Simulation summary

When rhombohedral BaTiF6(11-20) contacted by hexagonal TaSi2(0001) is calculated with r2SCAN+rVV10 with HSE06 band edges (remark: this method failed a lab check: a barrier's change between two metals on one substrate), the n-type Schottky barrier is 0.57 eV and the p-type Schottky barrier is 6.07 eV. When YCu2 on Ge(111) is calculated with r2SCAN with HSE06 band edges (remark: this method failed its lab check), the n-type Schottky barrier is 0.52 eV and the p-type Schottky barrier is 0.14 eV. We ran r2SCAN+rVV10 with HSE06 band edges on trigonal HfS2(0001) contacted by orthorhombic Pt3Ge2(001) (remark: this method failed a lab check: a barrier's change between two metals on one substrate) and found that its n-type Schottky barrier is 0.25 eV and its p-type Schottky barrier is 1.59 eV. We ran r2SCAN+rVV10 with HSE06 band edges on tetragonal KAlF4(001) contacted by orthorhombic TiSi(210) (remark: this method failed a lab check: a barrier's change between two metals on one substrate) and found that its n-type Schottky barrier is 5.44 eV and its p-type Schottky barrier is 4.26 eV. When the Hf-terminated SrHfO3(010) (orthorhombic perovskite type)–Ir(001) interface is calculated with r2SCAN+rVV10 with HSE06 band edges, the n-type Schottky barrier is 3.08 eV. When ML WS2/1T-TaS2 is calculated with r2SCAN+rVV10 with HSE06 band edges (remark: this method failed a lab check: a barrier's change between two contacts, against spectra), the n-type Schottky barrier is 1.402 eV and the p-type Schottky barrier is 0.665 eV. We ran r2SCAN+rVV10 with HSE06 band edges on hexagonal MoTe2(0001) contacted by fcc Cu(100) (remark: this method failed a lab check: a barrier's change between two metals on one substrate) and found that its n-type Schottky barrier is 0.34 eV and its p-type Schottky barrier is 0.87 eV. We ran r2SCAN+rVV10 with HSE06 band edges on the MgF2(110) (rutile type)–Pb(111) interface and found that its n-type Schottky barrier is 2.28 eV. We ran r2SCAN+rVV10 with HSE06 band edges on ML MoS2/W(100) (remark: the sheet didn't stay whole; this method failed a lab check: a barrier's change between two contacts, against spectra) and found that its n-type Schottky barrier is 0.781 eV and its p-type Schottky barrier is 1.296 eV. When ML phosphorene/Nb(110) is calculated with r2SCAN+rVV10 with HSE06 band edges (remark: the sheet didn't stay whole; this method failed a lab check: a barrier's change between two contacts, against spectra), the n-type Schottky barrier is 0.336 eV and the p-type Schottky barrier is 1.181 eV. We ran r2SCAN+rVV10 with HSE06 band edges on tetragonal MnO2(110) contacted by orthorhombic Cu2SnTe3(010) (remark: this method failed a lab check: a barrier's change between two metals on one substrate) and found that its n-type Schottky barrier is 0.39 eV and its p-type Schottky barrier is 1.38 eV. When the NiZn–diamond(100) interface is calculated with r2SCAN with HSE06 band edges (remark: this method failed its lab check), the n-type Schottky barrier is 4.49 eV and the p-type Schottky barrier is 0.81 eV.